Q: What does r2SCAN+rVV10 give for the reaction Ti-O + HCl → Ti-Cl + H-O of one molecule with one Ti-O bond in non-crystalline SrTiO3 (after reaction, typical Ti–O bond of 2.12 Å (attacked Ti: 5 O, leaving O: 2 Ti, 2 Sr at 97°, 100°, 134° to the bond)) (remark: a learned potential made the glass; other bonds change too; the molecule falls apart with no barrier)?
A: The attacked-Ti Bader charge is 2.20 e, the QTAIM charge of the leaving O atom is -1.35 e, the Bader charge q of the Cl from the incoming molecule is -0.74 e and the partial charge (Bader) on the transferred H is 0.61 e.